First-principles data

r²SCAN run on Cl segregated to the coincidence interface between Ir(111) and TiN(001), solute at its lowest-energy site, one per 1.02 nm², with TiN strained 3.6% and 0.3% to fit a 16:11 surface-cell match at 4.3° rotation (remark: an idealized interface, with no sites tried inside the TiN) finished: shortest Cl-Ti distance from the solute = 2.33 Å, shortest Cl-Ir distance from the solute = 2.33 Å, shortest Cl-N distance from the solute = 2.88 Å, Bader charge of the Cl solute = -0.50 e, Voronoi volume of the Cl solute = 15.9 Å³